Simulation summary

- amorphous oxide with a metal composition of In:Ga:Zn = 1:3:2, O atom (bonded to 1 In, 1 Ga and 1 Zn; 2.75 Å from the defect) at interstitial H (charge -1; as a hydroxyl; nearest metals Zn at 2.4 Å, Zn at 2.5 Å, Ga at 2.5 Å, Zn at 2.8 Å and In at 3.1 Å): r2SCAN (remark: not checked against measurements; a learned potential made the glass; metals trap two of the electrons, and in HSE06 such forms are almost never as stable as charge +1; includes a lasting rearrangement of the glass; without the cell's charged background, about 0.2 eV higher per unit of positive charge; with the core hole its sign may differ) ΔEB(O 1s, initial state) with respect to the pristine-film O average -0.42 eV, initial-state contribution to the O 1s binding energy shift, referenced to the same atom with no defect present -0.16 eV
- low-density non-crystalline InGaZnO4 (mass density 5.53 g/cm³), O atom (bonded to 1 Ga and 2 Zn; 3.54 Å from the defect) at an O vacancy holding one H (charge -1; as H on metal; the missing O was bonded to 1 In, 2 Ga and 1 Zn; nearest metals Ga at 1.8 Å, In at 2.5 Å, Ga at 2.5 Å, Zn at 2.7 Å and Zn at 2.9 Å): r2SCAN (remark: not checked against measurements; a learned potential made the glass; it may ionize in a larger cell; metals trap two of the electrons, and in HSE06 such forms are almost never as stable as charge +1; includes a lasting rearrangement of the glass; without the cell's charged background, about 0.2 eV higher per unit of positive charge; with the core hole its sign may differ) ΔEB(O 1s, initial state) with respect to the pristine-film O average -0.67 eV, initial-state contribution to the O 1s binding energy shift, referenced to the same atom with no defect present -0.49 eV
- amorphous oxide with a metal composition of In:Ga:Zn = 4:2:3, O atom (bonded to 3 In and 1 Zn; 3.94 Å from the defect) at interstitial H (charge -1; as a hydroxyl; nearest metals In at 2.6 Å, In at 2.7 Å, In at 3.0 Å, Zn at 3.0 Å and In at 3.2 Å): r2SCAN (remark: not checked against measurements; a learned potential made the glass; metals trap two of the electrons, and in HSE06 such forms are almost never as stable as charge +1; without the cell's charged background, about 0.2 eV higher per unit of positive charge; with the core hole its sign may differ) ΔEB(O 1s, initial state) with respect to the pristine-film O average -0.33 eV, initial-state contribution to the O 1s binding energy shift, referenced to the same atom with no defect present -0.17 eV
- amorphous oxide with a metal composition of In:Ga:Zn = 5:1:6, O atom (bonded to 1 In and 2 Zn; 3.03 Å from the defect) at an O vacancy (charge +2; the missing O was bonded to 3 In and 1 Zn; nearest metals In at 2.4 Å, In at 2.5 Å, Zn at 2.7 Å, In at 2.9 Å and Zn at 3.1 Å): r2SCAN (remark: not checked against measurements; a learned potential made the glass; without the cell's charged background, about 0.2 eV higher per unit of positive charge; with the core hole its sign may differ) ΔEB(O 1s, initial state) with respect to the pristine-film O average -0.09 eV, initial-state contribution to the O 1s binding energy shift, referenced to the same atom with no defect present -0.04 eV